Calculated properties

RuIn3 (P42/mnm), +1.2% shear strain between [001] and [110] | r2SCAN | calculated smallest direct gap: 0.775 eV
Cs$_2$LiGaCl$_6$ (P$\bar{3}$m1) | r2SCAN | calculated smallest direct gap: 4.023 eV